Calculated properties

Task: estimate the r2SCAN result for a Ga atom (bonded to 5 O; 3.96 Å from the defect) at an O vacancy (charge 0; the missing O was bonded to 3 In and 1 Ga; nearest metals In at 1.7 Å, Ga at 2.1 Å, In at 2.3 Å, In at 2.4 Å and Ga at 3.0 Å) in amorphous In-Ga-O with In:Ga = 1:2 (remark: such values missed their lab check; a learned potential made the glass).
Answer: ⁷¹Ga quadrupolar coupling constant C_Q 11.7 MHz and asymmetry ηQ of the quadrupole coupling tensor 0.88

Task: estimate the RPBE on rescaled rev-vdW-DF2 geometries result for substitutional Pd at a top-layer Si site of the Si-terminated PtSi(011) surface (axes b < a < c) (remark: the same calculation in rev-vdW-DF2 missed its lab check on pure metals).
Answer: Pd-for-Si substitution energy vs. solid palladium and silicon 0.53 eV and impurity segregation energy, E(this site) − E(same site type 5.1 Å deep) -0.36 eV

Task: estimate the RPBE on rescaled r2SCAN geometries result for P trapped at a vacancy of Ta in TaN in P-6m2 (P next to 2 N, including the vacancy's formation, P taken from PH3 with release of H2, removed Ta referred to the pure element) (remark: not checked against measurements).
Answer: solution energy without ZPE correction 4.85 eV and ΔE_sol (with r2SCAN ZPE correction) 4.67 eV

Q: What does PBEsol ΔSCF on r2SCAN+rVV10 geometries give for a Ga atom (in C4H10Ga; bonded to 2 C, and to N and Ti of the surface) of the adsorbed product of the step GaEt3 → GaEt2* + Et* on clean TiN(100) surface (coverage 0.86 per nm²) (remark: not checked against measurements; the product may have lower forms)?
A: The ΔBE(Ga 2p3/2) + Φ(adsorbate-free surface), relative to Ga coordinated to 3 C in gaseous GaEt3 is -3.57 eV.

Task: estimate the HSE06 on r2SCAN geometries result for an In atom (bonded to 5 O; to 6 O without the defect; 2.45 Å from the defect) at an O vacancy holding two H (charge 0; as two H on metals; the missing O was bonded to 4 In; nearest metals In at 2.0 Å, In at 2.2 Å, In at 2.3 Å, In at 2.4 Å and In at 3.3 Å) in In2O3 in the amorphous state (remark: such values missed their lab check, which had only other elements; a learned potential made the glass).
Answer: C_Q (e²qQ/h) of ¹¹⁵In 115 MHz

Q: What does r2SCAN give for Ti2AlC in P63/mmc (MAX-phase structure, in tension along [0001], other stresses relaxed)?
A: The length of the most stretched Ti–Al bond at 0% tensile strain is 2.885 Å, the length of the most stretched Ti–Al bond at 1% tensile strain is 2.906 Å, the length of the most stretched Ti–Al bond at 2.5% tensile strain is 2.939 Å, the length of the most stretched Ti–Al bond at 5% tensile strain is 2.995 Å, the length of the most stretched Ti–Al bond at 7.5% tensile strain is 3.053 Å and the length of the most stretched Ti–Al bond at 10% tensile strain is 3.110 Å.

Q: What does r2SCAN+rVV10 give for polar orthorhombic ZrO2 (space group Pca2_1) with 3.12% of the cations replaced by Ba and 3.12% by W (stress-free, one quasi-random Zr30BaWO64 cell, uniform polarization reversal through the tetragonal structure)?
A: The mean anion–cation relative displacement is 0.570 Å and the effective charge of an anion over its travel is -1.96 e.

Q: What does r2SCAN give for a substitutional rhodium dopant (Rh_Ta) in Ta in P42/mnm (the lowest of the inequivalent sites)?
A: The partial charge on rhodium from Bader analysis is -1.72 e, the Rh magnetic moment is 0 Bohr magnetons, the defect relaxation volume is -6.0 Å³ and the minimum Rh-Ta distance is 2.63 Å.

Task: estimate the RPBE result for a Pt monomer on Mo(100) (remark: the same calculation in r2SCAN+rVV10 missed its lab check on barriers; probably depends on the cell's size).
Answer: surface exchange barrier 0.955 eV

Task: estimate the r2SCAN+rVV10//rev-vdW-DF2 result for the CH3C adlayer on the Al-terminated NiAl(100) surface (1.0 nm² cell) (remark: not checked against measurements; a forced packing, past saturation).
Answer: E_form per adsorbate (mean, 12.1 nm⁻², reference states CH4(g), H2(g)) 3.38 eV

Q: What does DD-r2SCAN give for a pair made of an oxygen-site vacancy and a hydrogen interstitial (V_O–H_i) in monoclinic HfO2 (on the O site with 4 Hf neighbours at a mean 2.20 Å, net spin 0 μB at charge -1 and 1 μB at charge -2) (remark: such values missed their lab check)?
A: The E_opt (vertical), electron photoionization to the conduction band from charge -2 is 1.48 eV.

Q: What does HSE06 ΔSCF give for an O atom (bonded to 4 Al at 1.77 to 2.15 Å; 4.8 Å from the defect's centre; 5.0 Å into the amorphous Al2O3 from the interface) at an O vacancy (charge +2; 0.8 Å into the amorphous Al2O3 from the interface) in a stack of Al2O3/cation-terminated In0.5Ga0.5As(001) (remark: atoms' shifts narrowly missed their lab check; one small model of the interface; the alloy is an ordered stand-in; atoms move off their sites)?
A: The ΔEB(O 1s) referenced to the average line position inside the a-Al2O3 layer without the defect is 1.16 eV.